Computed values

DFT-r2SCAN predicts that Ti₄Sn₂C (I4/mmm) has a Sn-site V_zz of -2.56 ×10²¹ V/m², an electric field gradient asymmetry η at the tin nucleus of 0.00, a C-site V_zz of 0.71 ×10²¹ V/m² and an electric field gradient asymmetry η at the carbon nucleus of 0.00.
r²SCAN+rVV10 predicts that BaSiSe3 (P21/c) has a Ba-site V_zz of -5.44 ×10²¹ V/m², an electric field gradient asymmetry η at the barium nucleus of 0.76, an absolute value of eQV_zz/h at the barium nucleus of 31.0 MHz, a highest Ba NQR frequency of 17.0 MHz, a Si-site V_zz of -3.08 ×10²¹ V/m² and an electric field gradient asymmetry η at the silicon nucleus of 0.77.
r²SCAN+rVV10 gives Y₄SiAsTe₂ (P2/m) a Si-site V_zz of 0.33 ×10²¹ V/m², an electric field gradient asymmetry η at the silicon nucleus of 0.15, an As-site V_zz of 0.92 ×10²¹ V/m², an electric field gradient asymmetry η at the arsenic nucleus of 0.79, an absolute value of eQV_zz/h at the arsenic nucleus of 6.93 MHz and a highest As NQR frequency of 3.81 MHz.
r²SCAN+rVV10 gives RbK₂Au₃As₂ (R3̄m) a Rb-site V_zz of -2.91 ×10²¹ V/m², an electric field gradient asymmetry η at the rubidium nucleus of 0.00, an absolute value of eQV_zz/h at the rubidium nucleus of 9.39 MHz, a highest Rb NQR frequency of 4.70 MHz, a K-site V_zz of 0.82 ×10²¹ V/m² and an electric field gradient asymmetry η at the potassium nucleus of 0.00.
r²SCAN+rVV10 predicts that FrHgI₃ (C2/m) has a Fr-site V_zz of 9.56 ×10²¹ V/m² and an electric field gradient asymmetry η at the francium nucleus of 0.53.
r²SCAN+U+rVV10 gives BiCu₃O₂(SeO₃)₂Br (Pmmn) a Bi-site V_zz of -38.2 ×10²¹ V/m², an electric field gradient asymmetry η at the bismuth nucleus of 0.82, an absolute value of eQV_zz/h at the bismuth nucleus of 390 MHz, a highest Bi NQR frequency of 61.3 MHz, a Se-site V_zz of -37.0 ×10²¹ V/m² and an electric field gradient asymmetry η at the selenium nucleus of 0.09.
DFT-r2SCAN gives BaZrN₂ (P4/nmm) a Ba-site V_zz of 8.92 ×10²¹ V/m², an electric field gradient asymmetry η at the barium nucleus of 0.00, an absolute value of eQV_zz/h at the barium nucleus of 50.9 MHz, a highest Ba NQR frequency of 25.5 MHz, a Zr-site V_zz of 3.16 ×10²¹ V/m² and an electric field gradient asymmetry η at the zirconium nucleus of 0.00.
r²SCAN+rVV10 gives La₆GeAs₂Te₃ (C2/m) a Ge-site V_zz of 1.04 ×10²¹ V/m², an electric field gradient asymmetry η at the germanium nucleus of 0.47, an absolute value of eQV_zz/h at the germanium nucleus of 4.92 MHz, a highest Ge NQR frequency of 0.805 MHz, an As-site V_zz of 1.07 ×10²¹ V/m² and an electric field gradient asymmetry η at the arsenic nucleus of 0.39.